DFT results

- Al3 Cu1 Ru2 (space group Cmmm): DFT (r2SCAN) spin polarisation of the current, negative for the minority spin 0.00 %, lowest plasma frequency of any direction 4.13 eV, highest plasma frequency of any direction 4.84 eV, resistivity times mean free path 16.3 10⁻¹⁶ Ω m², resistivity times mean free path, along the best axis 15.0 10⁻¹⁶ Ω m², resistivity times mean free path, along the worst axis 19.7 10⁻¹⁶ Ω m²
- MoS2 (space group P-6m2): hybrid DFT (HSE06) theoretical least direct gap 2.14 eV, theoretical band gap with spin-orbit coupling 1.74 eV
- As3 In5 Se3 (010) surface (space group Pmm2): r2SCAN+rVV10 surface energy 0.61 J/m²
- Pt1 S2 (space group R3̄m): r2SCAN+rVV10 formation energy -0.43 eV per atom [observed: Pt1 S2 (P-3m1): formation enthalpy -108.8 kJ/mol, or -0.3759 eV/atom]
- Bi2 O3 (space group R3̄c): r2SCANh formation energy -1.19 eV per atom [observed: Bi2 O3 (P21/c): formation enthalpy -573.9 kJ/mol]
- ordered LiCu₂Ge₀.₅Si₀.₅ (space group P4/mmm): DFT (r2SCAN) volume 12.0 Å³ per atom
- Bi1 Lu3 Mo2 O12 (space group P1̄): r2SCAN+U formation energy -2.80 eV per atom
- Ca1 Hg3 O12 Ti4 (space group R3): r2SCANh theoretical band gap 3.19 eV